DFT results

Calculations on the gas-phase reaction AlMe2Cl + NH3 → AlMeCl(NH2) + CH4 with ωB97M-V//PBE0-D3(BJ) (remark: not checked against measurements) yield an enthalpy of reaction at 298 K of -94.6 kJ mol⁻¹, a ΔG (298 K, 1 bar) of -89 kJ mol⁻¹, a ΔG (500 K, 1 bar) of -87 kJ mol⁻¹ and a ΔG (700 K, 1 bar) of -85 kJ mol⁻¹.
Calculations on the gas-phase dissociative electron attachment e⁻ + LaF → La + F⁻ with B2GP-PLYP-D3(BJ)//ωB97X-D3(BJ) (remark: not checked against measurements; includes a large, rough spin-orbit shift; spin-contaminated; an atom's spin-orbit lowering may be too small) yield a minimum energy thermochemically required for the reaction at 0 K of 3.26 eV.
With optB88-vdW//r2SCAN+rVV10, we obtain for bis(ethylcyclopentadienyl)ruthenium adsorbed on a full inhibitor layer of trimethoxy(propyl)silane (bound by Si(nPr)(OMe)3 → SiC5H13O2* + CH3O*; 1.7 per nm²), less one molecule per cell, on clean TiN(100) surface (1.78 nm² periodic slab model) (remark: not checked against measurements; its electronic state is in doubt) a ΔE_ads for the molecularly adsorbed state (negative = stable) of -1.17 eV.
Calculations on an H atom (neighbours Ga at 1.66 Å (which has 4 O), Ga at 1.77 Å (4 O); nearest O at 2.62 and 2.66 Å) at an O vacancy holding one H (charge 0; as H on metal; the missing O was bonded to 3 Ga; nearest metals Ga at 1.8 Å, Ga at 1.8 Å, Ga at 2.4 Å, Ga at 3.4 Å and Ga at 3.5 Å) in indium gallium oxide (amorphous, 1 In per 5 Ga) with r²SCAN (remark: not checked against measurements; a learned potential made the glass; this form is never the stable one in HSE06) yield a ¹H isotropic hyperfine coupling constant of 6.3 MHz, an A_min(¹H) (hyperfine principal value of smallest magnitude) of 5.2 MHz, a ¹H hyperfine coupling tensor principal component (intermediate in magnitude) of 5.7 MHz and a ¹H hyperfine coupling tensor principal component (largest in magnitude) of 7.9 MHz.
With HSE06 on r2SCAN geometries, we obtain for an In atom (neighbours O at 2.08, 2.12, 2.22, 2.27 and 2.32 Å; nearest metal In at 2.83 Å; 1.8 Å from the defect) with the most spin in its sphere at an O vacancy (charge +1; the missing O was bonded to 3 In; nearest metals In at 1.8 Å, In at 2.3 Å, In at 2.7 Å, In at 3.8 Å and In at 3.9 Å) in amorphous In-Ga-Zn oxide (In:Ga:Zn = 4:1:1) (remark: not checked against measurements; a learned potential made the glass; it may ionize in a larger cell; this method's Ga and In couplings were 30 to 70% too small in two measured radicals; the isotropic part lacks core polarization; this form is never the stable one in HSE06) an A_iso(¹¹⁵In) of 1835 MHz, a ¹¹⁵In A-tensor principal value (smallest by absolute value) of 1784 MHz, a ¹¹⁵In hyperfine interaction along the principal axis of second-strongest coupling of 1785 MHz and a largest-magnitude principal value of the ¹¹⁵In hyperfine tensor of 1937 MHz.
Calculations on the isolated neutral Y–Ba diatomic system (most stable electronic state found, E = 0 for the dissociated atoms) with scalar-relativistic LDA (remark: not checked against measurements) yield an interatomic potential energy U(r) at r = 0.8 Å of 623.5 eV, an interatomic potential energy U(r) at r = 0.9 Å of 401.8 eV, an interatomic potential energy U(r) at r = 1 Å of 269.3 eV, an interatomic potential energy U(r) at r = 1.1 Å of 184.1 eV, an interatomic potential energy U(r) at r = 1.2 Å of 126.7 eV and an interatomic potential energy U(r) at r = 1.3 Å of 88.03 eV.
With detailed balance with unit sticking on rev-vdW-DF2, we obtain for HCN adsorbed on the silicon-terminated (021) face of the C49 polymorph of TiSi₂ (a axis shortest, b axis longest) (remark: this method missed its lab check on binding energies) a log10(k_des/s⁻¹) at 200 °C of -3.2, a log10(k_des/s⁻¹) at 300 °C of 0.4 and a log10(k_des/s⁻¹) at 400 °C of 2.9.
Calculations on the reaction Si-N + H2O → Si-OH + H-N of one molecule with one Si-N bond in hydrogenated amorphous silicon carbon nitride (SiCN:H) with 21 at.% H (model composition Si₄₆N₃₂C₂₆H₂₈) (single representative site, d(Si–N) = 1.81 Å, attacked Si coordination: 3 N + 1 C, leaving N coordination: 3 Si, ∠Si–N–Si = 113° and 121° to the breaking bond) with PBE0-D3(BJ) on r2SCAN+rVV10 geometries (remark: the same calculation in r2SCAN+rVV10 missed its lab check on reaction energies; the glass is a bond-switching model; other bonds change too; this glass's gap and easiest reactions may be those of defects) yield an overall reaction energy from the free gas molecule and guest-free glass to the product (negative if downhill) of 0.92 eV.
With DD-r2SCAN, we obtain for Co on Hf's site in HfZrO4 [Pc] (net spin 5 μB at charge 0 and 4 μB at charge -1) (remark: the same atoms are lower as another defect; the host also self-traps holes; such values missed their lab check) a vertical emission energy for radiative capture of a hole by the defect in charge state -1 of 0.30 eV and an E_opt (vertical), hole photoionization to the valence band from charge 0 of 2.67 eV.
With CCSD(T)//ωB97X-D3(BJ), we obtain for the gas-phase dissociation SnMeCl2 → SnMeCl + Cl (remark: not checked against measurements) a bond dissociation energy at 0 K of 2.44 eV.
Calculations on the fragmentation pathway [CF₃CHFCF₃]⁺ → CF₃CHFCF₂ + [F]⁺ (gas phase) (parent molecule: 1,1,1,2,3,3,3-heptafluoropropane) with ωB97M-V//ωB97X-D3(BJ) (remark: not checked against measurements) yield an energy change on dissociation at 0 K of 10.50 eV.
Calculations on the gas-phase ion-pair formation e⁻ + MoO2(acac) → MoO(acac)⁺ + O⁻ + e⁻ (acac: acetylacetonato) with B2GP-PLYP-D3(BJ)//ωB97X-D3(BJ) (remark: not checked against measurements) yield a minimum energy thermochemically required for the reaction at 0 K of 11.76 eV.
Calculations on planar-constrained hexagonal h-GaN with 25% of the cations replaced by Sc (-3% biaxial strain relative to the wurtzite phase's (0001) plane, one Ga₃₆Sc₁₂N₄₈ SQS cell) with HSE06 on r2SCAN+rVV10 geometries (remark: this method missed its lab check) yield a calculated bandgap (counting any defect levels) of 3.1 eV.
Calculations on the gas-phase reaction SiBr3I → SiBr3 + I with rev-vdW-DF2//PBE0-D3(BJ) yield an enthalpy of reaction at 298 K of 266.8 kJ mol⁻¹.
With harmonic transition-state theory on RPBE//rev-vdW-DF2, we obtain for the reaction Nb(N(CH3)2)5* → Nb(N(CH3)2)4* + N(CH3)2* on Si-terminated NbSi2(10-12) (remark: an earlier saddle may be higher) a 300 °C reverse rate constant per site at unit coverages, log10(k/s⁻¹) of -5.3 and a log10 of the fraction of gas-phase collisions with the surface that lead to reaction at 300 °C of -22.2.
Calculations on an In atom (bonded to 5 O; 2.75 Å from the defect) at interstitial H (charge +1; as a hydroxyl; nearest metals In at 2.7 Å, In at 2.8 Å, In at 3.1 Å, In at 3.2 Å and In at 3.2 Å) in glassy In₂O₃ with r²SCAN (remark: such values missed their lab check, which had only other elements; a learned potential made the glass; includes a lasting rearrangement of the glass) yield a ¹¹⁵In nuclear quadrupole coupling constant (C_Q) of -208 MHz and an EFG tensor asymmetry of 0.30.